Within transition-state theory on rev-vdW-DF2//r²SCAN+rVV10 (no better than guessing on published processes), the initial uptake of MoCl5 after the inhibitor aniline (100 Pa; a layer with a one-molecule gap in each cell wherever it stays) on bare Mo(110) versus methylated amorphous SiO2 (a model of SiOCH), with 2.8 Si-CH3 and 1.4 OH per nm² (precursor at 10 Pa) (remark: this method missed its lab check on sticking probabilities; first steps on ideal surfaces, not a film's selectivity; one patch of a glass that a learned potential made; the slab may have a lower form; this approach missed its lab check on selectivity; uptake on Mo(110) may be too high; uptake on SiOCH is rough) is found to have a log10(R_Mo(110)/R_SiOCH) for uptake at 250 °C of 4.2, a log10(R_Mo(110)/R_SiOCH) for uptake at 400 °C of 4.3 and a log10(R_Mo(110)/R_SiOCH) for uptake at 550 °C of 4.4.